DFT results

crystal & case & method & remark & result \\
\hline
amorphous Ga-Zn oxide (Ga:Zn = 1:2) & Zn atom (bonded to 4 O; 3.42 Å from the defect) at interstitial H (charge -1; as H on metal; nearest metals Ga at 1.6 Å, Zn at 1.8 Å, Zn at 2.8 Å, Ga at 2.9 Å and Ga at 2.9 Å) & DFT (r2SCAN) & not checked against measurements; a learned potential made the glass; usually not the lowest form at this charge; without the cell's charged background, about 0.2 eV higher per unit of positive charge; with the core hole its sign may differ & initial-state ΔBE(Zn 1s) vs. the Zn mean in the defect-free film -0.40 eV; initial-state Zn 1s core-level binding energy shift relative to the same atom in the defect-free structure -0.02 eV \\
amorphous In-Ga-Zn oxide (In:Ga:Zn = 4:1:1) & 102 O atoms, defect-free, quenched sample 4 & DFT (r2SCAN) & such values missed their lab check; a learned potential made the glass & all-site mean magnitude of C_Q (e²qQ/h) for ¹⁷O 2.98 MHz; average absolute nuclear quadrupole coupling constant (C_Q) of ¹⁷O for the 25 sites with 3-fold metal coordination 4.49 MHz; average absolute nuclear quadrupole coupling constant (C_Q) of ¹⁷O for the 77 sites with 4-fold metal coordination 2.49 MHz \\
the gas-phase dissociation FeCp(SiH3)(CO)2⁻ → FeCp(SiH3)(CO)⁻ + CO & - & ωB97M-V//ωB97X-D3(BJ) & not checked against measurements; the double hybrid and the other functionals disagree & ΔE of dissociation at 0 K 0.62 eV \\
fcc Cu Σ13 (320)[001] symmetric tilt GB with Mg at the boundary & 1.45 at/nm² of solute & DFT (r2SCAN) & this method missed its lab check & solute segregation energy from its most stable site in bulk Cu to the most favourable segregation site (negative for exothermic segregation) -0.72 eV \\
m-hafnium dioxide & In dopant on a Hf site, q = -1, defect density 1×10²⁰ cm⁻³, without phonon-carrier scattering & r²SCAN + T-matrix and Boltzmann transport & this method missed its lab check on dopants that give free carriers; the defect's scattering is probably a little low; the host's anharmonic force constants fit less well than usual & average inverse relaxation time for phonon-defect scattering at 1.5 THz 1.0 ns⁻¹; average inverse relaxation time for phonon-defect scattering at 2 THz 3.1 ns⁻¹; average inverse relaxation time for phonon-defect scattering at 3 THz 12 ns⁻¹; average inverse relaxation time for phonon-defect scattering at 4 THz 23 ns⁻¹; average inverse relaxation time for phonon-defect scattering at 6 THz 18 ns⁻¹; average inverse relaxation time for phonon-defect scattering at 8 THz 42 ns⁻¹ \\
hydroxylated α-cristobalite SiO$_2$(101) (single silanols, 4.9 OH/nm²) & C atom (in C4H10Ga; bonded to 3 H and C; one of 2 alike) of the adsorbed product of the step O-H* + GaEt3 → O-GaEt2* + C2H6, surface coverage 0.61 nm⁻² & PBEsol ΔSCF on r²SCAN+rVV10 geometries & not checked against measurements; the product may have lower forms & C 1s XPS chemical shift vs. C bonded to 3 H and one C in gaseous TEGa -0.51 eV \\
gaseous SiH2(NHMe2) & name: (dimethylamine)dihydridosilicon & ωB97M-V//ωB97X-D3(BJ) & - & Si 3p character of the orbital vacated on vertical ionization 64 %; Si 3s character of the orbital vacated on vertical ionization 23 %; H 1s character of the orbital vacated on vertical ionization 10 %; RMS radius of the orbital vacated by vertical ionization 1.6 Å \\
a free-standing (111) film of 8 cation layers cut from polar orthorhombic (Pca21) ZrO2 & polar axis c, bare & PBEsol on r²SCAN+rVV10 geometries & not checked against measurements; includes the effect of the field from its faces' net charge & slab energy in excess of the bulk crystal divided by the total area of both surfaces 1.377 J/m^2; relative energy with the bulk monoclinic (P21/c) phase set to zero 298.2 meV per cation \\